orthorhombic GeSc2SeTe3 in Imm2 by PBEsol → mean atomic volume 27 A^3/atom
KCdI3 in Pm-3m by r2SCAN → mean atomic volume 42 A^3/atom